Calculated properties

Task: estimate the harmonic transition-state theory on rev-vdW-DF2 result for the reaction Ru(Me-amd)2(CO)2* → Ru(Me-amd)(CO)2* + Me-amd* on Ru(0001) precovered with 5.0 H per nm² (1.59 nm² cell, Me-amd: N,N'-dimethylacetamidinate) (remark: this method missed its lab check on clean surfaces' barriers; the search may have missed a lower arrangement of the layer; DFT didn't follow the whole path; may be too fast, as any rise to the separated fragments isn't counted).
Answer: 200 °C forward rate constant, log10(k/s⁻¹) 11.5, 300 °C forward rate constant, log10(k/s⁻¹) 11.9, 400 °C forward rate constant, log10(k/s⁻¹) 12.2 and log10 of the reactive sticking probability at 300 °C, assuming no blocking by the layer 0.0

Q: What does harmonic transition-state theory on optB88-vdW//rev-vdW-DF2 give for the reaction MoHCp(CO)2* → MoHCp(CO)* + CO* on Mo(110) (remark: the same calculation in rev-vdW-DF2 missed its lab check on barriers)?
A: The 200 °C forward rate constant, log10(k/s⁻¹) is 8.7, the 300 °C forward rate constant, log10(k/s⁻¹) is 9.5, the 400 °C forward rate constant, log10(k/s⁻¹) is 10.0 and the base-10 logarithm of the per-site reverse rate constant in s⁻¹ at 300 °C and unit coverages is 10.2.

Task: estimate the harmonic transition-state theory on optB88-vdW//rev-vdW-DF2 result for the reaction Ir(cyclo[CCH2CH2CHCHCH2CH2CH])(EtCp)* → Ir(EtCp)* + cyclo[CCH2CH2CHCHCH2CH2CH]* on Ir(111) (remark: the same calculation in rev-vdW-DF2 missed its lab check on barriers; no saddle was found on the path).
Answer: 200 °C forward rate constant, log10(k/s⁻¹) 0.7, 300 °C forward rate constant, log10(k/s⁻¹) 3.1, 400 °C forward rate constant, log10(k/s⁻¹) 4.9 and base-10 logarithm of the per-site reverse rate constant in s⁻¹ at 300 °C and unit coverages 1.6

Task: estimate the harmonic transition-state theory on rev-vdW-DF2 result for *CH2CHCCH2 → *CH2CCHCH + *H over Rh(111) (remark: this method missed its lab check on barriers).
Answer: 200 °C forward rate constant, log10(k/s⁻¹) 9.4, 300 °C forward rate constant, log10(k/s⁻¹) 10.1, 400 °C forward rate constant, log10(k/s⁻¹) 10.5 and base-10 logarithm of the per-site reverse rate constant in s⁻¹ at 300 °C and unit coverages 8.2